Task: estimate the r2SCAN with HSE06 band edges result for C in an interstitial position (C_i) in tetragonal BTO (remark: the perfect host is probably unstable at 0 K; a charge may not be stable; a lower state may be missing).
Answer: lower limit of the stable charge states -2 e

Q: What does scalar-relativistic r2SCAN give for the isolated neutral B–Zr diatomic system (lowest state found, E(AB) − E(A) − E(B)) (remark: not checked against measurements; r2SCAN's free Zr atom has a configuration that isn't the lowest in CCSD(T))?
A: The interaction energy at a separation of 0.7 Å is 161.8 eV, the interaction energy at a separation of 0.8 Å is 98.47 eV, the interaction energy at a separation of 0.9 Å is 59.19 eV, the interaction energy at a separation of 1 Å is 35.35 eV, the interaction energy at a separation of 1.1 Å is 21.03 eV and the interaction energy at a separation of 1.2 Å is 11.94 eV.

Task: estimate the r2SCAN ΔSCF on r2SCAN+rVV10 geometries result for a C atom (in CO; bonded to O, and to Ni of the surface) of reacted Cr(CO)6 (split into C5CrO5 (on Al and Ni) and CO (on Ni)) on bare NiAl(110) (coverage 1.08 per nm²) (remark: not checked against measurements; other products may be lower).
Answer: binding-energy shift ΔEb of the C 1s photoemission peak after adding the work function of the surface without adsorbates, taking C attached to O and Cr in gas-phase Cr(CO)6 as zero -2.59 eV, initial-state part of the C 1s shift (relative to C bonded to O and Cr in gaseous Cr(CO)6, after adding the adsorbate-free surface's work function) 0.12 eV and final-state (screening) part of the C 1s shift (relative to C bonded to O and Cr in gaseous Cr(CO)6, after adding the adsorbate-free surface's work function) -2.71 eV

Task: estimate the HSE06 on r2SCAN+rVV10 geometries result for tetragonal (P42/nmc) Hf0.5Zr0.5O2 with Lu on 6.25% of the cation sites and compensating vacancies on 1.56% of the O sites (stress-free, one quasi-random Hf15Zr15Lu2O63 cell) (remark: the same calculation in r2SCAN+rVV10 missed its lab check).
Answer: energy relative to the polar orthorhombic Pca2_1 phase 26.8 meV per formula unit

Task: estimate the r2SCAN+rVV10 result for the reaction Ge2H6(g) → Ge2H5* + H* (dissociative adsorption) at two bonded surface atoms (bare Si and bare Si) on otherwise hydrogen-covered silicon (110) surface (periodic surface cell, 1.25 nm²) (remark: this method missed its lab check on barriers; other bonds change too; the product isn't quite the equation's).
Answer: ΔE‡_rev 1.19 eV

Task: estimate the rev-vdW-DF2//r2SCAN+rVV10 result for the reaction OctPO3H2 → C8H18O3P* + H* (by C-H scission; OctPO3H2 = octylphosphonic acid) on clean (111) surface of copper (simulation cell cross-section 1.48 nm²) (remark: not checked against measurements).
Answer: E(adsorbed products) − E(separated reactants) -0.34 eV

Q: What does scalar-relativistic PBE0 give for an isolated pair of neutral Be and As atoms (lowest electronic state found, relative to the separate atoms) (remark: not checked against measurements)?
A: The interaction energy at a separation of 0.1 Å is 9244.3 eV, the interaction energy at a separation of 0.125 Å is 6417.0 eV, the interaction energy at a separation of 0.15 Å is 4645.0 eV, the interaction energy at a separation of 0.2 Å is 2640.8 eV, the interaction energy at a separation of 0.25 Å is 1638.4 eV and the interaction energy at a separation of 0.3 Å is 1094.0 eV.

Task: estimate the ωB97M(2)//PBE0-D3(BJ) result for the gas-phase reaction TaCl4(NMe2) → TaCl3(NMe2) + Cl.
Answer: bond dissociation energy at 298 K (as an enthalpy) 368.4 kJ mol⁻¹

Task: estimate the CCSD(T)//ωB97X-D3(BJ) result for the gas-phase dissociative ionization e⁻ + AsH2(NEt2) → AsH2⁺ + NEt2 + 2 e⁻ (remark: not checked against measurements).
Answer: thermochemical threshold Eth(0 K) 11.59 eV

Q: What does PBEsol give for HfO2 in the tetragonal P42/nmc structure with Ta replacing 12.5% of the cations and N replacing 6.25% of the anions (relaxed lattice parameters and positions (zero stress), one Hf28Ta4O60N4 SQS, no configurational averaging) (remark: not checked against measurements; the tetragonal cell is distorted, and is tetragonal only on average)?
A: The average high-frequency dielectric constant ε∞ is 5.45.

Q: What does r2SCAN ΔSCF on HSE06 geometries give for the mean line of the regular In atoms inside the amorphous In3GaZn2O8 in a stack of bilayer of a-Al2O3 on top of a-In3GaZn2O8 (remark: one small model of the interface)?
A: The In 3d ΔBE, solid (vs. amorphous In3GaZn2O8 VBM) minus InCl3 gas (vs. vacuum level) is -10.31 eV.

Task: estimate the ωB97M-V//ωB97X-D3(BJ) result for the gas-phase ion-pair formation e⁻ + Mo(NtBu)Br2 → Mo(NtBu)Br⁺ + Br⁻ + e⁻ (remark: not checked against measurements).
Answer: thermochemical threshold Eth(0 K) 7.60 eV

Task: estimate the PBEsol on r2SCAN+rVV10 geometries result for (Sc, Sb) co-doped rutile TiO2 with 2 Sc and 2 Sb on Ti sites in 8 formula units (zero-stress geometry in C2/m, lowest-energy atomic arrangement found, directions of the perfect rutile cell, taking a ≤ b) (remark: not checked against measurements).
Answer: mean Ti Born charge Z* parallel to a 5.87 e, bb component of the Born effective charge tensor averaged over Ti sites 5.87 e, mean cc component of the Born effective charge tensor of Ti 6.55 e, mean Sc Born charge Z* parallel to a 3.93 e, bb component of the Born effective charge tensor averaged over Sc sites 3.93 e and mean cc component of the Born effective charge tensor of Sc 5.15 e

Q: What does r2SCAN give for Au in an interstitial position (Au_i) in sapphire (aluminum oxide) (N↑ − N↓ equivalent to 0 μB at q = +5 and 1 μB at q = +4) (remark: the same atoms are lower as another defect; one charge is never the lowest (negative U); an unsure charge correction; one charge would lose its carrier to a band; the carrier changes its orbital on the way; such barriers missed their lab check, and real ones can be far lower)?
A: The hole capture barrier Eb (classical, CCD, initial charge state q = +4) is 0.62 eV.

Q: What does PBE0-D3(BJ)//ωB97X-D3(BJ) give for gaseous Zr(NMe2)2 (name: bis(dimethylamido)zirconium) (remark: not checked against measurements; a ground state's spin is unsure)?
A: The adiabatic ionisation energy is 5.41 eV, the electron affinity (vertical) is 0.23 eV and the EA (adiabatic) is 0.32 eV.

Task: estimate the r2SCAN result for an excess boron atom in a-MoN (in one cell, at the most stable site, with nearby atoms N 1.45, N 1.46, N 1.47, Mo 2.47, Mo 2.47, Mo 2.48 Å away) (remark: a learned potential made the glass).
Answer: Bader atomic charge q(B) 2.15 e, approximate volume change per added B atom 0.1 Å^3 and displacement of the most displaced host atom (N) 0.99 Å

Task: estimate the HSE06-D3//r2SCAN+rVV10 result for EtSH adsorbed on bare bixbyite Y2O3(111) (coverage 0.52 per nm², reacted: split into C2H5S (on Y) and H (on O), 1 S-H bond opened) (remark: not checked against measurements; other products may be lower).
Answer: reactive adsorption energy E_ads vs. gas-phase adsorbate (more negative = stronger binding) -2.91 eV

Task: estimate the PBEsol result for rutile TiO2 with 1 Ti replaced by Sb and 1 O by N in a supercell of 8 formula units (stress-free orthorhombic cell (Imm2), most stable ordering examined, axes of the rutile prototype with a ≤ b) (remark: the same calculation in PBEsol on the r2SCAN+rVV10 structure missed its lab check).
Answer: aa component of the electronic dielectric tensor 6.83, ε∞ along b 6.83 and high-frequency dielectric constant along c 8.50

Task: estimate the r2SCAN result for an O atom (bonded to 2 In and 1 Ga; 3.64 Å from the defect) at an O vacancy (charge +2; the missing O was bonded to 2 In and 1 Ga; nearest metals Ga at 2.1 Å, In at 2.4 Å, In at 2.8 Å, Ga at 3.5 Å and In at 3.8 Å) in a-InGaZnO4 model prepared by cooling at 270 K/ps (remark: not checked against measurements; a learned potential made the glass; includes a lasting rearrangement of the glass; without the cell's charged background, about 0.2 eV higher per unit of positive charge; with the core hole its sign may differ).
Answer: initial-state oxygen 1s core-electron binding energy minus its mean value in the film without defects -0.13 eV and initial-state O 1s core-level shift (CLS) from the same atom's binding energy in the pristine structure -0.02 eV

Task: estimate the PBEsol on HSE06 geometries result for P on Al's site in wurtzite AlN (P63mc) (charge +1, spin 1/2, about Cs symmetry, nucleus: Al with 4 N at 1.87 to 1.93 Å, 3.18 Å from the atom with the most spin) (remark: this charge is never the stable one; the isotropic part lacks core polarization).
Answer: isotropic hyperfine parameter a for ²⁷Al 82.0 MHz and ²⁷Al anisotropic hyperfine constant b (A∥ = a + 2b) 3.91 MHz

Task: estimate the r2SCAN+rVV10 on r2SCAN geometries result for a single La atom inserted into the a-Si:H network at 10 at.% H (charge state +2, EF at midgap, averaged over the lowest-energy site of each cell) (remark: not checked against measurements; a learned potential made the glass; charge or spin leaves the guest in some cells; the glass settled further in some cells).
Answer: dissolution energy relative to bulk La -1.50 eV and dissolution energy with respect to a free La atom -5.72 eV

Q: What does r2SCAN+rVV10 give for monoclinic ZrO2 (P21/c) with Sc on 6.25% of its metal sites, 1.56% of its O sites vacant as charge compensation and an extra 3.12% vacant without it (relaxed lattice parameters and positions (zero stress), one Zr30Sc2O61 SQS, no configurational averaging)?
A: The mean Born dynamical charge of Sc is 4.06 e, the mean Born dynamical charge of Zr is 5.15 e and the mean Born dynamical charge of O is -2.66 e.

Task: estimate the r2SCAN+rVV10 result for tetragonal (P42/nmc) HfO2 with Ba on 3.12% of the cation sites and compensating vacancies on 1.56% of the O sites (clamped to the polar phase's (111) plane at +3% biaxial strain, in its own lowest orientation, one quasi-random Hf31BaO63 cell) (remark: this method missed its lab check; the tetragonal cell is distorted, and is tetragonal only on average).
Answer: mean static dielectric constant at fixed strain 25.5, clamped static out-of-plane κ for a fourfold axis about 55° to the film normal 23.0, smallest principal static relative permittivity, strain-clamped 19.0, intermediate principal value of the clamped static dielectric tensor 27.5 and maximum principal static dielectric constant, strain-clamped 29.9

Task: estimate the LAK on r2SCAN+rVV10 geometries result for 2H-stacked WS2 (P63/mmc) in which phosphorus substitutes for 1% of the sulfur atoms (impurity density 3.7×10²⁰ cm⁻³) (layered bulk crystal, periodic neutral dopants, pristine r2SCAN+rVV10 cell, no SOC) (remark: not checked against measurements).
Answer: EV − EF (undoped host with the same number of holes in jellium) 0.277 eV

Q: What does ωB97M-V//ωB97X-D3(BJ) give for the gas-phase dissociation tBuNHNH2⁺ → NHtBu + NH2⁺ (parent molecule: tert-butylhydrazine) (remark: not checked against measurements)?
A: The dissociation energy D_0 is 6.65 eV.

Task: estimate the PBEsol on r2SCAN geometries result for an Ag atom inserted into amorphous Ta4N5 (inserted into the largest voids, then relaxed, average over sites) (remark: the same calculation in r2SCAN missed its lab check; a learned potential made the glass; the glass settled further at some sites; some hops end in hardly any well; single hops understate the barrier to diffusion).
Answer: lowest hopping barrier (single jump) 2.18 eV and saddle-point solution energy of the lowest-barrier hop vs. bulk Ag 3.21 eV

Task: estimate the optB88-vdW//rev-vdW-DF2 result for the (10-10) facet of tantalum disilicide (P6422, #181) (outer planes as cut: Ta/Si2/Si/Ta2 at depths of 0.0/0.7/1.3/2.1 Å) (remark: not checked against measurements).
Answer: surface energy γ (at mid-range chemical potentials) 2.52 J/m^2

Q: What does r2SCAN give for polar orthorhombic Hf0.5Zr0.5O2 (space group 29) with a cation-site Ti fraction of 9.38% (relaxed lattice parameters and positions (zero stress), one Zr15Hf14Ti3O64 SQS, no configurational averaging)?
A: The mean static dielectric constant at fixed strain is 27.3, the clamped static relative permittivity along a (long axis) is 22.2, the εb at fixed strain (static) is 29.6 and the static dielectric constant parallel to the polarization axis c at constant strain is 30.0.

Q: What does harmonic transition-state theory on rev-vdW-DF2 give for the reaction Rh(cod)(Cp)* → Rh(Cp)* + cod* on Rh(111) precovered with 5.1 O per nm² (1.57 nm² cell, cod: 1,5-cyclooctadiene) (remark: this method missed its lab check on clean surfaces' barriers; any barrier to entering the layer is left out; DFT didn't follow the whole path; may be too fast, as any rise to the separated fragments isn't counted)?
A: The log10 of the probability of reaction per impinging gas molecule at 300 °C, provided the layer does not block it is -7.1.

Task: estimate the B3LYP-D4/C-PCM result for the second reaction intermediate for cleavage of the Si–N bond in SiF3-NHSiH3 (silicon nitride cluster model) by NH2O⁻ in aqueous solution (3 further explicit waters, etchant at 1 mol/L, associative path; at this point: adduct).
Answer: length of the Si–N bond to the leaving group 1.735 Å, new Si–O bond length 1.700 Å and bond angle between the newly attached and departing groups 125 °

Task: estimate the PBEsol result for vacancy-assisted diffusion of substitutional Au on Ag sites in elemental silver (path: the lowest for long-range travel) (remark: a rival form or path lies close; this method missed its lab check).
Answer: migration energy Em at ΔV/V0 = -1.5% (hydrostatic) 0.868 eV, migration energy Em at ΔV/V0 = +1.5% (hydrostatic) 0.802 eV, lowest migration barrier over all orientations under -2% biaxial strain in the (111) plane 0.867 eV, lowest migration barrier over all orientations under +2% biaxial strain in the (111) plane 0.786 eV, minimum hopping barrier among orientations at ε = -1% under uniaxial stress σ ∥ [100] 0.811 eV and minimum hopping barrier among orientations at ε = +1% under uniaxial stress σ ∥ [100] 0.776 eV

Q: What does HSE06-D3(BJ)//r2SCAN+rVV10 with a ωB97M-V cluster correction give for the reaction H* + H* → H2(g) (recombinative desorption) at neighbouring atoms of two dimers in one row (Si-H and Sn-H) on hydrogen-covered silicon (001) 2×1 surface (periodic surface cell, 2.36 nm²) (remark: not checked against measurements)?
A: The reaction energy to the separated products is 1.89 eV, the E_rxn, adsorbed final state, no desorption is 1.81 eV and the product desorption energy is 0.08 eV.